scandium and phosphorus co-doped HfO2, monoclinic P21/c polymorph, 3.12% and 3.12% of cation sites respectively, stress-free, one quasi-random Hf30ScPO64 cell by HSE06 (remark: not checked against measurements) -> calculated band gap (counting any defect levels) 5.8 eV
polar orthorhombic (Pca21) ZrO2 with Ba on 3.12% of the cation sites and Mo on 3.12% of the cation sites, stress-free, one quasi-random Zr30BaMoO64 cell, lowest unconstrained path found for polarization reversal in 32 formula units by HSE06 on r2SCAN+rVV10 geometries -> calculated band gap (at the transition state) 3.6 eV
tetragonal P42/nmc Hf0.5Zr0.5O2 co-doped with La on 12.5% of cation sites and F on 6.25% of anion sites, stress-free, one quasi-random Hf14Zr14La4O60F4 cell by HSE06 (remark: not checked against measurements; the tetragonal cell is distorted, and is tetragonal only on average) -> calculated band gap (counting any defect levels) 5.7 eV
Mg/W co-substituted GaN in the layered hexagonal phase, kept flat, with cation-site fractions of 37.5% and 12.5%, respectively, stress-free, one quasi-random Ga24Mg18W6N48 cell by HSE06 on r2SCAN+rVV10 geometries (remark: this method missed its lab check; an electronic state is unsure) -> calculated band gap (counting any defect levels) 0.8 eV
wz-AlN:Sr,Ge with 8.33% Sr and 8.33% Ge as percentages of all cation sites, stress-free, one quasi-random Al40Sr4Ge4N48 cell, uniform polarization reversal through the layered hexagonal structure by HSE06 on r2SCAN+rVV10 geometries -> calculated band gap (at the transition state) 3.2 eV
antiparallel bilayer CdBr2 with AbC AcB stacking, sites lettered from the bottom, anions in capitals by r2SCAN+rVV10 (remark: not checked against measurements) -> calculated band gap 3.7 eV
tetragonal (P42/nmc) HfO2 with La on 3.12% of the cation sites and P on 3.12% of the cation sites, stress-free, one quasi-random Hf30LaPO64 cell by r2SCAN+rVV10 (remark: not checked against measurements; the tetragonal cell is distorted, and is tetragonal only on average) -> calculated band gap (counting any defect levels) 5.1 eV
(Mg, Sn)-codoped GaN in the rocksalt structure (12.5% and 12.5% of cation sites, respectively), stress-free, one quasi-random Ga36Mg6Sn6N48 cell by HSE06 on r2SCAN+rVV10 geometries (remark: this method missed its lab check) -> calculated band gap (counting any defect levels) 2.1 eV
O-deficient monoclinic Hf0.5Zr0.5O2 (P21/c) with 3.12% of O sites vacant and uncompensated, clamped to the polar phase's (001) plane at -2% biaxial strain, in its own lowest orientation, one quasi-random Hf16Zr16O62 cell by r2SCAN+rVV10 (remark: not checked against measurements) -> calculated band gap (counting any defect levels) 1.2 eV
layered hexagonal (held flat) AlN with O on 6.25% of the anion sites and compensating vacancies on 2.08% of the cation sites, clamped to the wurtzite phase's (0001) plane at +3% biaxial strain, Al47N45O3 cell by PBEsol (remark: the same calculation in HSE06 missed its lab check) -> calculated band gap (counting any defect levels) 3.4 eV
antipolar orthorhombic (Pbca) HfO2 with Ca on 3.12% of the cation sites and W on 3.12% of the cation sites, stress-free, one quasi-random Hf30CaWO64 cell by HSE06 on r2SCAN+rVV10 geometries (remark: not checked against measurements) -> calculated band gap (counting any defect levels) 3.9 eV
polar orthorhombic (Pca21) ZrO2 with Tm on 6.25% of the cation sites and compensating vacancies on 1.56% of the O sites, stress-free, one quasi-random Zr30Tm2O63 cell, uniform polarization reversal through the tetragonal structure by HSE06 on r2SCAN+rVV10 geometries (remark: 4f levels left out) -> calculated band gap (at the transition state) 5.2 eV